AlN(0001) with 0.75 F per top-layer Al atom, surface Al atom (bonded to 3 N, and to C of the adsorbate; 1.7 Å below the adsorbate-free surface's top heavy atom; Al-N 1.90 to 1.91 Å, Al-adsorbate C 2.08 Å) beside intact adsorbed GaMe3, coverage 1.00 per nm² by HSE06 ΔSCF on r2SCAN+rVV10 geometries (remark: its lab check passed, but had no case like this; the slab has an unscreened polarization field; the slab's own field lowers the top's lines by roughly 0.55 eV against the substrate's; its calibration, in a metal, may not carry over; at best metastable, as a reacted form is lower; a bond of the surface opens) => core-level Al 2p3/2 binding energy (from the vacuum level of the adsorbate-free surface, calibrated to one measured line) 79.92 eV
clean (0001)-oriented α-Al2O3 surface, surface Al atom (bonded to 3 O, and to N of the adsorbate; 0.3 Å above the adsorbate-free surface's top heavy atom) beside intact adsorbed HNEtMe, coverage 0.73 per nm² by PBEsol ΔSCF on r2SCAN+rVV10 geometries (remark: its calibration, in a metal, may not carry over) => core-level Al 2p3/2 binding energy (from the vacuum level of the adsorbate-free surface, calibrated to one measured line) 78.11 eV